| Compound | Space group | System | Functional | Remark | Total magnetic moment per atom [Bohr magnetons per atom] |
|---|---|---|---|---|---|
| Sc5Co4Ge | P4/mmm | - | HSE03 | - | 0.20 |
| Fe2Pt | P-3m1 | - | optB86b-vdW | - | 2.01 |
| Y3Fe3Sn | Cmcm | - | HSE06 hybrid DFT | - | 0.88 |
| Sc2V2O7 | C2/m | ferromagnetic order | r2SCAN meta-GGA | - | 0.18 |
| FeCo2Ni9 | P4/mmm | under 2 GPa pressure | DFT (PBEsol) | - | 0.95 |
| Fe7Ir3PdNi3 | P4mm | - | DFT (PBEsol) | - | 1.39 |
| Cu2CrI6 | R3 | - | r2SCAN+rVV10 | - | 0.31 |
| Mn2Ir4InAl | P4/mmm | - | rVV10 | - | 1.01 |
| CrPt | P4/mmm | - | DFT-LDA | - | 0.00 |
| U2Rh2Sn | P4/mbm | - | r2SCAN meta-GGA | - | 0.81 |
| Tl2MnSiSe4 | I-42m | - | DFT (PBEsol) | - | 0.00 |
| CoPtFe6 | P-6m2 | - | DFT (PBEsol) | not the ground state | 2.20 |